Compound; Space group; Case; Theory; Result
O4 Si1 Sn1; No. 65; -1.6% (100) biaxial strain; DFT (PBE); "first-shell Sn bond distance (max.) 2.069 Å; lattice strain Δd/d_0 of the (100) planes 0.751 %"
B5 Sb8 Sc3; No. 156; -; PBE+D3(BJ); cell volume per atom 19.7 A^3/atom
Zr6CN5; C2/m; -; PET-OMAD-S (machine-learned potential); cell volume per atom 11.9 A^3/atom
Co1 Cu2 Ni2; No. 160; at 15 GPa; DFT (r2SCAN); net spin moment 0.56 μB/atom
Ca1 O1 Pd1 S1; No. 47; lattice parameters set to CaCuOS values; DFT (PBE); "density of states within about 0.2 eV of the Fermi energy 0.520 states/eV per atom; mean carrier speed at the Fermi energy 2.997 10⁵ m/s"
Fe5Pt3Ni4; Pm; -1.2% biaxial strain in the (001) plane; MACE-MPA-0 (machine-learned potential); cell volume per atom 12.6 A^3/atom
O6 Os1 Pb1 Sr1 Zr1; No. 82; -; DFT (PBEsol); ΔE_f -2.19 eV per atom
F7 Mn1 Tl1 Zr1; No. 63; -; PBE+U; largest atomic spin magnetic moment 4.690 μ_B